Computed values

Calculations on Zr4TiN5 (space group R-3m) with DFT (PBEsol) yield an E_f of -1.94 eV atom⁻¹.
With SevenNet-l3i5 (machine-learned potential), we obtain for PdPt2Ni3Si6 (space group P4mm) an E_f of -0.50 eV atom⁻¹.
With PET-OMAD-S (machine-learned potential), we obtain for ScTaC2 (space group Fd-3m) an E_f of -0.76 eV atom⁻¹.
Calculations on SrAlSnH (space group P3m1) with r2SCAN meta-GGA yield an E_f of -0.55 eV atom⁻¹.
With DFT (PBEsol), we obtain for Ti12Zn2TlSn (space group P-6m2) an E_f of -0.14 eV atom⁻¹.
Calculations on AuCuSnBi (space group Pmm2) with DFT (PBEsol) (remark: doubtful: it includes the strain energy of another functional's geometry) yield an E_f of -0.03 eV atom⁻¹.
With DFT (PBEsol), we obtain for FePtNi2 (space group Pmma) an E_f of -0.13 eV atom⁻¹.
Calculations on YSc4Al2N7 (space group I4mm) with PET-MAD-S 1.6 (machine-learned potential) yield an E_f of -1.80 eV atom⁻¹.
With SCAN, we obtain for O3-type sodium ferrite (remark: not the ground state; doubtful: it includes the strain energy of another functional's geometry) an E_f of -1.80 eV atom⁻¹. In experiments on it, the formation enthalpy is -698 kJ/mol, or -1.81 eV/atom (trigonal, 298 K).
With TPSS, we obtain for Ti3Pt3GeSi2 (space group P-6) (remark: doubtful: it includes the strain energy of another functional's geometry) an E_f of -0.92 eV atom⁻¹.
With rev-vdW-DF2, we obtain for SrGeS3 (space group R3m) an E_f of -0.74 eV atom⁻¹.
Calculations on InAl4P5 (space group R3m) with PET-OMAD-S (machine-learned potential) yield an E_f of -0.48 eV atom⁻¹.